* Mg$_3$Si$_2$, (100) film, about 8 Å thick, with In for the outermost Mg: DFT (PBEsol) electronic DOS in a window of about ±0.2 eV centered on the Fermi energy 0.346 states/eV per atom
* Sr2Cu [I4/mcm]: r2SCAN meta-GGA V/N 35.5 Å3/atom
* tetragonal BeOsSi(100) slab [I4mm], 8.9 Å film: PBEsol+SOC (remark: doubtful: it includes the strain energy of another functional's geometry) specific surface energy 3.16 J m⁻²
* monoclinic MoVS$_3$Se [Pm]: r²SCAN+D3(BJ)-ATM electronic DOS in a window of about ±0.4 eV centered on the Fermi energy 0.506 states/eV per atom
* monoclinic TiSnS$_4$(010) slab [P2$_1$/c], 9.2 Å film: HSE06 hybrid DFT conduction band minimum below the vacuum level 4.82 eV
* trigonal WSi$_2$C$_3$ [P3m1], neutral missing C atom (V$_\text{C}$) (next to 4 Si), 24-atom cell: r2SCAN meta-GGA avg. 1NN radial relaxation around the defect (+ outward, − inward) 0.219 Å, largest displacement magnitude among host-lattice atoms 0.625 Å
* BeCdO2 [I-42d], (110) surface, 9.8 Å film: DFT-LDA (remark: doubtful: it includes the strain energy of another functional's geometry) specific surface energy 1.52 J m⁻²
* In2SSeTe, neutral Se-on-Te antisite in a sheet, 35-atom cell, from the pure elements: PET-OMat-S (machine-learned potential) defect formation energy -0.58 eV